Calculated properties

At the r2SCAN level, PtY₂Si₃ (space group No. 44) shows a ⟨V_Bader⟩(Y) of 15.3 Å^3, a ⟨V_Bader⟩(Pt) of 27.6 Å^3 and a ⟨V_Bader⟩(Si) of 19.5 Å^3.

At the r²SCAN+rVV10 level, PuThRb₂Se₄ (space group No. 10) shows a calculated E_g^SOC of 0.00 eV.

According to r²SCAN+rVV10 shifted to the HSE06 gap, K2Li2NpSe4 (space group C2/m) has a n_∞ of 2.22, an electronic contribution to the dielectric constant of 4.92, an index of refraction at 589 nm of 2.38, a birefringence Δn at long wavelengths of 0.117, a birefringence value (Δn) at λ = 589 nm of 0.172 and an absorption threshold for vertical transitions at α = 1 μm⁻¹ of 2.47 eV.

At the r2SCAN level, Pt₈Pd₂Fe (space group No. 12) shows a Fermi-level DOS including spin-orbit effects of 1.02 per eV per atom.

At the HSE06 level, EuCs₂At₄ (space group No. 139) shows a calculated direct band gap of 2.99 eV.

According to r2SCAN, Sn₂ZnSc (space group No. 123) has an occupation n_5p per Sn atom of 3.0 and an E_F-referenced center of mass of the occupied Sn 5p partial DOS of -3.50 eV.

According to r²SCAN+U shifted to the HSE06 gap, CoCeLi₂O₄ (space group No. 121) has a calculated blueshift of the absorption onset from the bandgap of 0.16 eV, an absorption threshold for vertical transitions at α = 10 μm⁻¹ of 2.69 eV, an absorption coefficient at 589 nm from direct transitions of 0.00 per μm and a photovoltaic efficiency limit of a 0.5 μm film from direct optical transitions of 10.5 %.

According to r²SCAN+rVV10, BiMgBaI (space group No. 166) has an effective mass of electrons of 0.39 m_0.

According to r2SCAN, Pt₂NiB (space group No. 62) has a density of states at the Fermi energy of 0.58 per eV per atom.

According to r²SCAN+rVV10, C₆H₁₄Cl₂FeNO₅ (space group No. 2) has a hole effective mass at 8° from the b axis of 36 m_0.

According to HSE06, PuMnLi₂Se₄ (space group No. 10) has a calculated electronic band gap of 0.22 eV.

At the r2SCAN level, Cu₃O₅B (space group No. 14) shows a minimum B–O interatomic distance of 1.36 Å and a minimum Cu–O interatomic distance of 1.83 Å.

At the r²SCAN with spin–orbit coupling level, KAsO₃ (space group No. 2) shows a valence-band spin splitting Δ_v of 0.00 meV, a valence-band linear Rashba/Dresselhaus spin-splitting coefficient of 0.00 eV Å, a spin splitting of the conduction band of 0.00 meV and a linear spin-splitting coefficient of the conduction band of 0.00 eV Å.

According to r2SCAN, ZnNiSc (space group No. 62) has an imaginary part of the dielectric constant due to interband transitions at 3 eV of 12 and an imaginary part of the dielectric constant due to interband transitions at 5 eV of 5.9.

At the r²SCAN+U+rVV10 level, CrGdCl₆ (space group No. 5) shows a magnetic moment per atom of 0.50 μ_B/atom.

According to r2SCAN, Y₃Rh₉Si₂Bi₃ (space group No. 189) has an optical absorption per unit volume of a small spherical particle in water between 400 and 700 nm of 16 μm²/μm³ and an optical absorption per unit volume of a small spherical particle in water between 700 and 1350 nm of 4.8 μm²/μm³.